Task: estimate the HSEsol result for the (110) surface of Pd2Ag2Al in I4/mmm (4.1 Å film) (remark: doubtful).
Answer: density of states within about 0.2 eV of the Fermi level 0.301 states/eV per atom

Q: What does DFT (r2SCAN) give for a 2D sheet of monoclinic PdNb₂S₂Se₄ in #12 (N = 2 layers)?
A: The density of states within about 0.2 eV of the Fermi level is 0.156 states/eV per atom.